Calculated properties

| formula | symmetry | functional | result |
|---|---|---|---|
| Cr2Ti4O11 | P-1 | r2SCAN+U | calculated band gap 1.72 eV |
| Bi3Co2La7 | Cmmm, no. 65 | r2SCAN+rVV10 | mean Bader charge (La) 1.08 e; mean Bader charge (Co) -1.33 e; mean Bader charge (Bi) -1.64 e |
| TiTa4W3 | Pmmm | r²SCAN | electrons per atom (filled shells, Ti 3d) 2.8; band centre from the Fermi level (filled shells, Ti 3d) -1.35 eV; electrons per atom (filled shells, Ta 5d) 4.0; band centre from the Fermi level (filled shells, Ta 5d) -2.03 eV; electrons per atom (filled shells, W 5d) 5.0; band centre from the Fermi level (filled shells, W 5d) -2.03 eV |
| InScNa2S4 | P2/m, no. 10 | r²SCAN | electrons per atom (filled shells, Sc 3d) 1.5; electrons per atom (filled shells, In 5s) 0.9; band centre from the valence band top (filled shells, In 5s) -5.77 eV; electrons per atom (filled shells, In 5p) 1.6; electrons per atom (filled shells, S 3p) 4.9; band centre from the valence band top (filled shells, S 3p) -1.69 eV |
| ZnPd3La2As4 | P-4m2, no. 115 | r²SCAN | wavelength (dip in reflectance) 650 nm; reflectance (dip in reflectance) 44 % |
| LaY4Mg | P4/mmm | r²SCAN | elastic constant (C11) 71.8 GPa; elastic constant (C12) 12.5 GPa; elastic constant (C13) 30.7 GPa; elastic constant (C33) 52.3 GPa; elastic constant (C44) 38.5 GPa; elastic constant (C66) 27.0 GPa |
| K2LiGaSb2 | Ibam | r2SCAN+rVV10 | field gradient Vzz (K) -0.90 ×10²¹ V/m²; field gradient's asymmetry (K) 0.40; quadrupole coupling size (K) 1.32 MHz; highest NQR line (K) 0.676 MHz; field gradient Vzz (Li) -0.073 ×10²¹ V/m²; field gradient's asymmetry (Li) 0.77 |
| Y4GeBiSe2 | P2/m | r2SCAN+rVV10 | volume 26.1 Å³ per atom |